First-principles data

| Crystal | Case | Method | Remark | Energy of the heaped or upright form relative to the flat-lying form [eV] |
|---|---|---|---|---|
| In_6 on single-layer MoTe₂ | no chemical reaction with the support | rev-vdW-DF2 | the same calculation in r2SCAN+rVV10 missed its lab check | 0.02 |
| 3-atom Ti cluster on CH₃-terminated Si(111), with one CH₃ per top-layer Si atom | no chemical reaction with the support | PBEsol | the same calculation in r2SCAN+rVV10 missed its lab check; rests on an intact structure that is metastable against reacting with the surface | -0.16 |
| Zn_2 cluster adsorbed on Ag(111) | no chemical reaction with the support | RPBE | the same calculation in r2SCAN+rVV10 missed its lab check | 0.22 |
| Re_6 cluster adsorbed on Ta(110) | no chemical reaction with the support | PBEsol | the same calculation in r2SCAN+rVV10 missed its lab check | 1.95 |